Calculated properties

1. monoclinic HfO2 in P21/c, #14, complex formed by a W atom occupying a Hf lattice site and an Al atom occupying a Hf lattice site, charge -1, spin 1, about C1 symmetry, nucleus: O with 2 Hf at 2.04 to 2.11 Å and 1 W at 2.08 Å, 2.08 Å from the atom with the most spin: DD-PBE0 on HSE06 geometries isotropic part of the ¹⁷O hyperfine tensor 1.89 MHz, ¹⁷O anisotropic HFCC A_aniso (A∥ = A_iso + 2A_aniso) -2.96 MHz, quadrupolar coupling constant χ of oxygen-17 -2.80 MHz, Voronoi spin population of the atom 0.081 electrons